GdBN2 (R-3c) was studied in r²SCAN, where its ab-plane hole mass equals 2.5 m0 and its hole mass parallel to the c-axis equals 1.2 m0.

Within r2SCAN+U, ScGaCr2O6 (R3) is found to have an ab-plane hole mass of 6.2 m0 and a hole mass parallel to the c-axis of 2.9 m0.

Tl2HgPdCl6 (C2/m) was studied in r2SCAN+rVV10, where its hole effective mass m_h* at 4° from the (001) normal equals 0.99 m0, its hole effective mass along the b axis equals 3.6 m0 and its hole eff. mass (4° from a) equals 5.6 m0.

Within r2SCAN+rVV10, C10H19N2O5P (P-1) is found to have a hole eff. mass (5° from a) of 5.0 m0, a hole effective mass m_h* at 15° from the b* axis of 20 m0 and a hole effective mass m_h* at 2° from the (001) normal of 41 m0.

Within r2SCAN+rVV10, C9H20N4 (Cmc21) is found to have a hole mass parallel to the c-axis of 22 m0.

Ba2AuP (R-3m) was studied in r2SCAN+rVV10, where its ab-plane hole mass equals 4.1 m0 and its hole mass parallel to the c-axis equals 6.8 m0.

MgAlBO4 (Pnma) was studied in r²SCAN, where its hole mass parallel to the c-axis equals 1.8 m0, its hole effective mass along the b axis equals 3.1 m0 and its hole effective mass along a equals 20 m0.

Within r2SCAN+U, Sr2CoO4 (P21/c) is found to have a hole effective mass m_h* at 3° from [001] of 15 m0, a hole effective mass along the b axis of 25 m0 and an effective hole mass along a direction tilted 3° from the normal to the b–c plane of 32 m0.